Simulation summary

According to PBEsol+DMFT, Ni substituting for Ir in Ti5TaIr2 [P-4m2] (1 in 8) has a largest persistent d-electron local moment in the paramagnet of 0.206 μB and a largest instantaneous d-electron local moment of 1.633 μB.

According to PBEsol+DMFT, TiCoCu2 [Fmmm, No. 69] has a largest persistent d-electron local moment in the paramagnet of 0.068 μB, a largest instantaneous d-electron local moment of 1.635 μB and a quasiparticle mass enhancement factor m*/m_b of 1.170.

At the PBEsol+DMFT level, VNiGa [P-6m2, No. 187] shows a largest persistent d-electron local moment in the paramagnet of 0.687 μB, a largest instantaneous d-electron local moment of 2.054 μB and a quasiparticle mass enhancement factor m*/m_b of 1.613.

At the PBEsol+DMFT level, a (100)-oriented surface of CuNb2O6 [P-1, No. 2] (10.9 Å film) (remark: not the ground state) shows a largest persistent d-electron local moment in the paramagnet of 0.845 μB and a largest instantaneous d-electron local moment of 0.940 μB.

At the PBEsol+DMFT level, Ta5VNi2 [P-4m2, No. 115] shows a largest persistent d-electron local moment in the paramagnet of 0.522 μB, a largest instantaneous d-electron local moment of 1.937 μB and a quasiparticle mass enhancement factor m*/m_b of 1.223.

According to PBEsol+DMFT, W2TiSi2C5 [P3m1] has a largest persistent d-electron local moment in the paramagnet of 0.105 μB and a largest instantaneous d-electron local moment of 1.472 μB.

At the PBEsol+DMFT level, PdAgO2 [P2/m, No. 10] shows a largest persistent d-electron local moment in the paramagnet of 0.014 μB and a largest instantaneous d-electron local moment of 1.128 μB.

At the PBEsol+DMFT level, YCu6O8 [Fm-3m] shows a largest persistent d-electron local moment in the paramagnet of 0.548 μB and a largest instantaneous d-electron local moment of 0.901 μB.

At the PBEsol+DMFT level, CV2 [P-3m1, No. 164] shows a largest persistent d-electron local moment in the paramagnet of 0.115 μB and a largest instantaneous d-electron local moment of 1.779 μB.

At the PBEsol+DMFT level, the (110) surface of RhO2 [Pa-3] (5.1 Å film) shows a largest persistent d-electron local moment in the paramagnet of 0.141 μB, a largest instantaneous d-electron local moment of 1.445 μB and a quasiparticle mass enhancement factor m*/m_b of 1.165.

According to PBEsol+DMFT, Fe4Co8InGa3 [Pm-3m] has a largest persistent d-electron local moment in the paramagnet of 2.630 μB and a largest instantaneous d-electron local moment of 2.820 μB.

At the PBEsol+DMFT level, Cs5Nb2S4Cl9 [Immm, No. 71] shows a largest persistent d-electron local moment in the paramagnet of 0.000 μB and a largest instantaneous d-electron local moment of 1.563 μB.